Calculated properties

| Formula | Space group | Theory | Result |
|---|---|---|---|
| AsGa6P3Sb2 | P1, #1 | PBEsol | D_calc 4.984 g/cm3; avg. NN distance rNN 2.407 angstrom; lattice parameter along the a axis 6.968 angstrom; unit-cell edge length b 6.969 angstrom; c-axis lattice parameter 6.971 angstrom; mean separation ⟨d⟩ between arsenic and its 4 closest neighbors 2.456 angstrom |
| ClCs2F5Pt | I4mm, #107 | r2SCAN | D_calc 4.946 g/cm3; avg. NN distance rNN 2.276 angstrom; lattice parameter along the a axis 6.839 angstrom; c-axis lattice parameter 8.489 angstrom; average distance from F to the nearest atom 1.955 angstrom; average distance from Cl to the nearest atom 2.292 angstrom |
| CdMgO4Zn2 | Pm, #6 | r2SCAN | D_calc 5.332 g/cm3; avg. NN distance rNN 1.992 angstrom; lattice parameter along the a axis 5.364 angstrom; unit-cell edge length b 3.314 angstrom; c-axis lattice parameter 5.808 angstrom; conventional-cell β 90.72 degrees |
| AsO5Ta | C2/c, #15 | r2SCAN | D_calc 5.852 g/cm3; avg. NN distance rNN 1.754 angstrom; lattice parameter along the a axis 7.715 angstrom; unit-cell edge length b 7.547 angstrom; c-axis lattice parameter 7.522 angstrom; conventional-cell β 119.5 degrees |